Computed values

Q: What does EAM (force field) give for orthorhombic AgAuNi2 in #25 (-3% uniaxial strain along [100], other dimensions held)?
A: The strain energy per atom is 8.453 meV atom⁻¹ and the uniaxial stress σ (positive in tension) is -6.521 GPa.

Task: estimate the SevenNet-0 (machine-learned potential) result for tetragonal AlCoRuNb in #99 (+2% uniaxial strain along [001], other dimensions held) (remark: doubtful: it relaxed to a cell whose proportions differ from the given one's by over 8%).
Answer: strain energy per atom 4.269 meV atom⁻¹ and uniaxial stress σ (positive in tension) 4.806 GPa

Task: estimate the LAK result for cubic Ni3Mn in #221 (+1.6% biaxial strain in the (110) plane) (remark: doubtful: it includes the strain energy of another functional's geometry).
Answer: strain energy per atom -34.01 meV atom⁻¹

Q: What does MACE-MPA-0 (machine-learned potential) give for cubic Mg3Sb2P4 in #215 (+2.4% biaxial strain in the (001) plane)?
A: The strain energy per atom is 5.199 meV atom⁻¹ and the mean biaxial stress (tension positive) is 1.376 GPa.

Task: estimate the PBEsol result for a two-dimensional crystal of ordered In0.5Ga0.5S (+1.5% biaxial strain in its plane).
Answer: strain energy per atom 3.292 meV atom⁻¹ and mean normal membrane stress (tension positive) 1.299 N/m

Task: estimate the revPBE+D3(BJ)-ATM result for trigonal ordered Sc0.5In0.5N in #156 (-3% biaxial strain in the (0001) plane).
Answer: strain energy per atom 18.75 meV atom⁻¹ and mean biaxial stress (tension positive) -7.005 GPa

Task: estimate the SevenNet-l3i5 (machine-learned potential) result for tetragonal PbZrBa2O6 in #123 (+1.2% biaxial strain in the (001) plane).
Answer: strain energy per atom 3.722 meV atom⁻¹ and mean biaxial stress (tension positive) 3.050 GPa

Task: estimate the MACE-MPA-0 (machine-learned potential) result for orthorhombic ordered W0.75Mo0.25C in #38 (+2.25% uniaxial strain along [100]).
Answer: strain energy per atom 9.304 meV atom⁻¹ and uniaxial stress σ (positive in tension) 12.74 GPa